DFT results

- Sn₂AgIrLa (#129): r2SCAN ρ_calc 9.65 g/cm^3, energy above the convex hull of competing phases 0 meV/atom, E_coh 4.71 eV per atom, electronic DOS g(EF) 0.49 per eV per atom
- TlI2 (P-3m1): r²SCAN+rVV10 ρ_calc 6.56 g/cm^3, energy above the convex hull of competing phases 116 meV/atom, E_coh 2.13 eV per atom, electronic DOS g(EF) 0.83 per eV per atom
- GaScBa₂O₅ (#74): r2SCAN ρ_calc 5.67 g/cm^3, energy above the convex hull of competing phases -11 meV/atom, E_coh 5.83 eV per atom
- Pb₂Li₄CsCl₁₃ (#2): r2SCAN ρ_calc 3.37 g/cm^3, energy above the convex hull of competing phases 36 meV/atom, E_coh 2.96 eV per atom
- lithium indium tungstate (LiInW₂O₈) (#15): r2SCAN ρ_calc 7.41 g/cm^3, energy above the convex hull of competing phases -37 meV/atom, E_coh 5.84 eV per atom; vs lab value: density = 7.31 g/cm³ (single crystal)
- Ag₂NdSi₂ (#139): r2SCAN ρ_calc 7.23 g/cm^3, energy above the convex hull of competing phases -26 meV/atom, electronic DOS g(EF) 0.21 per eV per atom
- YRhP (P-62m): PBE ρ_calc 7.15 g/cm^3, energy above the convex hull of competing phases 35 meV/atom, E_coh 5.71 eV per atom, electronic DOS g(EF) 0.77 per eV per atom
- potassium hexafluoroantimonate (KSbF₆) (#148): LDA ρ_calc 4.23 g/cm^3; vs lab value: KSbF6 (cubic, Ia-3): density = 3.457 g/cm³
- zinc orthoborate (Zn₃(BO₃)₂) (#58): r2SCAN ρ_calc 4.99 g/cm^3, energy above the convex hull of competing phases 56 meV/atom, E_coh 5.09 eV per atom
- Pt₃Gd₅ (#193): r2SCAN ρ_calc 11.45 g/cm^3, energy above the convex hull of competing phases 38 meV/atom, E_coh 5.62 eV per atom, electronic DOS g(EF) 0.79 per eV per atom
- Tl₄OF₂ (#121): vdW-DF-cx ρ_calc 8.31 g/cm^3, energy above the convex hull of competing phases 52 meV/atom
- CuMoSe2F (P-6m2): r2SCAN ρ_calc 6.56 g/cm^3, E_coh 3.96 eV per atom, electronic DOS g(EF) 0.211 per eV per atom